orthorhombic RuB2, Zn atom occupying a Ru lattice site, 1 out of 8; HSE06; ΔE_sub 3.73 eV
β-Nb2C (space group P-31m), Lu atom occupying a Nb lattice site, 1 out of 18; PBEsol; ΔE_sub 1.13 eV
InBiO4 (space group Cmmm), N substituting for O (next to 2 Bi and 1 In), 1 in 16; HSE06 (remark: doubtful: the cell isn't fully relaxed); ΔE_sub 4.32 eV
MgZn3Se4 (space group P-43m), Te atom occupying a Se lattice site, 1 out of 16; r2SCAN; ΔE_sub 0.78 eV